1. sodium lithium aluminum fluoride (Na5LiAl2F12) (R3): DFT-r2SCAN frequency shift per unit pressure of the highest Gamma-point phonon 8.08 cm⁻¹ per GPa, Gruneisen parameter of the highest-frequency Gamma-point phonon 0.66, dω/dP of the highest Raman-active mode 8.08 cm⁻¹ per GPa, lowest mode Grüneisen parameter among Γ-point phonons above 50 cm⁻¹ -4.64, bulk modulus K under hydrostatic loading 55 GPa, maximum zone-center phonon frequency without the nonanalytic correction 681 1/cm
2. PdH (Fm-3m): DFT-PBEsol frequency shift per unit pressure of the highest Gamma-point phonon 28.09 cm⁻¹ per GPa, Gruneisen parameter of the highest-frequency Gamma-point phonon 36.4, lowest mode Grüneisen parameter among Γ-point phonons above 50 cm⁻¹ 36.4, bulk modulus K under hydrostatic loading 203 GPa, maximum zone-center phonon frequency without the nonanalytic correction 156 1/cm
3. barium cerium platinum oxide (Ba2CePtO6) (Fm-3m): DFT-r2SCAN frequency shift per unit pressure of the highest Gamma-point phonon 7.90 cm⁻¹ per GPa, Gruneisen parameter of the highest-frequency Gamma-point phonon 1.68, dω/dP of the highest Raman-active mode 7.90 cm⁻¹ per GPa, lowest mode Grüneisen parameter among Γ-point phonons above 50 cm⁻¹ -7.43, bulk modulus K under hydrostatic loading 153 GPa, maximum zone-center phonon frequency without the nonanalytic correction 722 1/cm
4. high-temperature tetragonal niobium oxide phosphate: DFT-r2SCAN frequency shift per unit pressure of the highest Gamma-point phonon 7.06 cm⁻¹ per GPa, Gruneisen parameter of the highest-frequency Gamma-point phonon 0.62, dω/dP of the highest Raman-active mode 6.45 cm⁻¹ per GPa, lowest mode Grüneisen parameter among Γ-point phonons above 50 cm⁻¹ -2.67, bulk modulus K under hydrostatic loading 99 GPa, maximum zone-center phonon frequency without the nonanalytic correction 1135 1/cm
5. Ra2LaTaO6 (C2/m): DFT-r2SCAN frequency shift per unit pressure of the highest Gamma-point phonon 6.52 cm⁻¹ per GPa, Gruneisen parameter of the highest-frequency Gamma-point phonon 1.08, dω/dP of the highest Raman-active mode 6.52 cm⁻¹ per GPa, lowest mode Grüneisen parameter among Γ-point phonons above 50 cm⁻¹ -0.40, bulk modulus K under hydrostatic loading 130 GPa, maximum zone-center phonon frequency without the nonanalytic correction 787 1/cm